First-principles data

GeGa₂Sb₂Te₇ (P3̄m1) by rev-vdW-DF2 → volume 29 Å³ per atom
Cr₂AlNbSe₆ (R3), +1.5% biaxial strain in the (0001) plane by GGA-PBEsol → volume 20 Å³ per atom
W₂SeTe₃ (P3m1), +3.6% biaxial strain in the (0001) plane by LDA → volume 24 Å³ per atom
RuFe₂Pt (P4/mmm), -1.6% uniaxial strain along [110] by GGA-PBEsol → volume 13 Å³ per atom